{"formula": "H2AlCl5", "sg": "No. 1", "xc": "DFT-LDA", "bulk modulus [GPa]": 12}
{"formula": "C5Ge2Si3", "sg": "Imm2", "xc": "r2SCAN meta-GGA", "crystallographic density Dx [g cm⁻³]": 3.891, "nearest-neighbor distance averaged over all atoms [Å]": 1.808, "a [Å]": 2.684, "b [Å]": 3.028, "mean distance between the carbon site and the 4 closest atoms [Å]": 1.755}
{"formula": "KSnBr3 (potassium tin tribromide)", "sg": "No. 161", "xc": "DFT (PBEsol)", "elastic stiffness c33 [GPa]": 20.30, "elastic stiffness c44 [GPa]": 8.37, "highest Gamma-point phonon wavenumber of the calculated cell [1/cm]": 148.3, "ν (Hill average)": 0.379, "longitudinal acoustic velocity (polycrystalline average) [km s⁻¹]": 2.636, "isotropic aggregate VS [km s⁻¹]": 1.165}
{"formula": "Ti3MoCu2", "sg": "No. 164", "xc": "PET-OMat-S (machine-learned potential)", "Hill shear modulus [GPa]": 34.62, "isotropic Young's modulus in the Voigt–Reuss–Hill (VRH) scheme [GPa]": 95.84, "elastic stiffness c11 [GPa]": 204.2, "elastic stiffness c12 [GPa]": 122.1, "elastic stiffness c13 [GPa]": 93.49, "elastic stiffness c33 [GPa]": 217.6}
{"formula": "Mg2Hg4TeSSe4", "sg": "C2/m", "xc": "DFT (PBEsol)", "ΔHf [eV atom⁻¹]": -0.43}
{"formula": "Ti4CuAl5", "sg": "No. 187", "xc": "EAM (force field)", "lowest optical phonon frequency at Γ (imaginary shown as negative) [1/cm]": 29.17}
{"formula": "Na2SrPbCl6", "sg": "No. 146", "xc": "DD-RSH-CAM+SOC", "calculated bandgap energy [eV]": 6.35}
{"formula": "V2TaSn", "sg": "No. 63", "case": "-2.25% biaxial strain in the (001) plane", "xc": "r2SCAN meta-GGA", "a [Å]": 5.967, "b [Å]": 9.154, "c-axis length [Å]": 4.617, "crystallographic density Dx [g cm⁻³]": 10.58, "nearest-neighbor distance averaged over all atoms [Å]": 2.629, "shortest Ta–neighbor distance in the first coordination shell [Å]": 2.605}
{"formula": "NaH3N3C3O3Cl", "sg": "No. 160", "xc": "r2SCAN meta-GGA", "ΔHf [eV atom⁻¹]": -0.89}
{"formula": "GeC (germanium carbide)", "sg": "No. 187", "case": "-2% biaxial strain in the (0001) plane", "xc": "DFT (PBEsol)", "lowest optical phonon frequency at Γ (imaginary shown as negative) [1/cm]": 96.34}
{"formula": "Pb2HgSnS4", "sg": "No. 25", "xc": "DFT (PBEsol)", "electronic density of states near the Fermi level (within about 0.4 eV) [states/eV per atom]": 0.163}
{"formula": "Ag2HfWO6", "sg": "No. 148", "xc": "PET-OMAD-S (machine-learned potential)", "lowest optical phonon frequency at Γ (imaginary shown as negative) [1/cm]": 61.11}
{"formula": "AlSn3Cu2", "sg": "No. 42", "case": "-3.6% uniaxial strain along [010]", "xc": "r2SCAN meta-GGA", "electronic density of states near the Fermi level (within about 0.2 eV) [states/eV per atom]": 0.336, "strain energy [meV/atom]": 7.728, "uniaxial tensile stress (negative in compression) [GPa]": -3.434}
{"formula": "BaEu4Na", "sg": "No. 123", "xc": "DFT (PBEsol)", "isotropic aggregate VS [km s⁻¹]": 1.259, "elastic-constant Debye temperature TD [K]": 120.5}
{"formula": "TiIrAs", "sg": "P-62m", "xc": "MS-PBEl", "ΔHf [eV atom⁻¹]": -0.73}
{"formula": "YCu2Al", "sg": "No. 166", "xc": "HSE06 hybrid DFT", "calculated bandgap energy [eV]": 0.00}
{"formula": "Be2SSe", "sg": "I-42d", "case": "at 15 GPa", "xc": "HSE06 hybrid DFT", "calculated bandgap energy [eV]": 3.39}
{"formula": "Al5BiAs2Se3", "sg": "Pmm2", "xc": "MS1", "me* [m₀]": 0.39}
{"formula": "Co3Al2Ge2", "sg": "Immm", "case": "-1% biaxial strain in the (100) plane", "xc": "AM05", "electronic density of states near the Fermi level (within about 0.2 eV) [states/eV per atom]": 0.493}
{"formula": "BaSr2Ga", "sg": "No. 123", "xc": "r2SCAN meta-GGA", "ΔHf [eV atom⁻¹]": -0.20}
{"formula": "MoNi4", "sg": "I4/m", "case": "+3% biaxial strain in the (001) plane, other dimensions held", "xc": "r2SCAN meta-GGA", "electronic density of states near the Fermi level (within about 0.2 eV) [states/eV per atom]": 1.024, "strain energy [meV/atom]": 30.91, "average of the two in-plane principal stresses (tension taken as positive) [GPa]": 13.53}
{"formula": "TiNH", "sg": "No. 216", "case": "+3% shear strain between [001] and [110]", "xc": "DFT-LDA", "strain energy [meV/atom]": -1.065, "shear stress [GPa]": 0.662}
{"formula": "AlO (aluminum(II) oxide)", "sg": "No. 139", "xc": "revPBE0", "calculated bandgap energy [eV]": 4.47}
{"formula": "CdHg3S3Te", "sg": "R3m", "xc": "r²SCAN+SOC", "volume per atom [A^3/atom]": 27.9}